Simulation summary

rhombohedral silver gallium sulfide (R-3m) | r²SCAN | compression modulus: 73 GPa; vs measured: AgGaS2 (I-42d): bulk modulus 66.8 GPa
triclinic GaAlZn2Ag2S6 (P1) | PET-OMAD-S+D3(BJ) (machine-learned potential) | compression modulus: 78 GPa
monoclinic strontium pyrovanadate (C2/m) | PET-OMat-S (machine-learned potential) | compression modulus: 61 GPa
orthorhombic CuAg9 (Pmmm) | PET-MAD-S 1.6 (machine-learned potential) | compression modulus: 90 GPa
rhombohedral tin (R-3m) | GGA-PBEsol | compression modulus: 55 GPa; vs measured: Sn (I41/amd): bulk modulus 52.9 GPa
MgCd3STe3 (R3m) | PET-OMat-S (machine-learned potential) | compression modulus: 37 GPa
Tl2S (P-3m1), on the lattice of Tl2Se | r²SCAN | compression modulus: 12 GPa
tetragonal Al5Ir2Ti (I4/mmm) | HSE | compression modulus: 152 GPa
Mg4GaPb5 (P4/mmm) | SevenNet-0 (machine-learned potential) | compression modulus: 39 GPa
hexagonal SnAuSc (P-6m2) | GGA-PBEsol | compression modulus: 103 GPa
trigonal Sn2PdPt3Y2 (P3m1) | GGA-PBEsol | compression modulus: 139 GPa
cubic TlAgGeF6 (F-43m) | GGA-PBEsol | compression modulus: 47 GPa
Sc4As2PSe (P4/mmm) | PET-OMat-S (machine-learned potential) | compression modulus: 88 GPa
orthorhombic AgTeS2 (Pmn21) | GGA-PBEsol | compression modulus: 34 GPa
monoclinic Be2CsI5 (C2) | HSE | compression modulus: 8 GPa
rhombohedral Sn7S6Se (R-3) | PET-MAD-S 1.6 (machine-learned potential) | compression modulus: 32 GPa